Relaxed structures from a DFT study of the gas-phase protolysis Zn(C2H5)(NH2) + NH3 → Zn(NH2)2 + C2H6

They can include metastable forms and fragments. Learned potentials proposed many of the starting structures.

A free molecule (2 C, 7 H, 1 N and 1 Zn atoms, singlet), relaxed in ωB97X-D3(BJ):
11
pbc="F F F"
Zn -0.501 0.604 -0.784
C 1.068 -0.016 0.177
H 1.614 0.867 0.553
H 1.748 -0.499 -0.545
C 0.772 -0.979 1.339
H 0.259 -1.894 0.996
H 1.695 -1.302 1.852
H 0.125 -0.517 2.103
N -1.976 1.249 -1.629
H -1.922 1.669 -2.545
H -2.882 0.82 -1.518

The reactants' complex (2 C, 10 H, 2 N and 1 Zn atoms, singlet), relaxed in ωB97X-D3(BJ):
15
pbc="F F F"
Zn -0.886 0.412 -0.319
C 0.886 1.17 -0.729
H 0.979 1.297 -1.823
H 0.942 2.194 -0.318
C 2.073 0.347 -0.209
H 3.051 0.799 -0.456
H 2.048 0.239 0.891
H 2.084 -0.673 -0.633
N -2.719 0.165 -0.439
H -3.319 0.836 -0.896
H -3.253 -0.286 0.29
N -0.503 -1.401 1.014
H -1.105 -2.14 0.667
H 0.459 -1.718 0.971
H -0.738 -1.24 1.987
